DFT-r2SCAN predicts that the (10-12) surface of ScZr2N3 (P-3m1) (ending in ScZr2N3 over ScZr2N3) has a change in distance of the outermost N atoms from the slab midplane on relaxation of 0.01 Å, a change in distance of the outermost Zr atoms from the slab midplane on relaxation of -0.11 Å and a change in distance of the outermost Sc atoms from the slab midplane on relaxation of -0.09 Å.

DFT-r2SCAN predicts that Cu2Y3 (010) (#65) (outermost layer Y, subsurface Cu) has a WF of 2.90 eV.

DFT-HSE06 predicts that the (001) surface of InGa7N8 (Cm) (ending in InGaN2 over Ga2N2, from the bulk band edges) has an E_vac − E_CBM of 3.03 eV.

r2SCAN+rVV10 with HSE06 band edges gives Bi-site Sm in Bi2Se2S (#160) (Wyckoff position 3a at (0, 0, 0.2), chemical potentials most favourable to the defect) a defect formation energy with EF halfway between the VBM and CBM of 0.40 eV.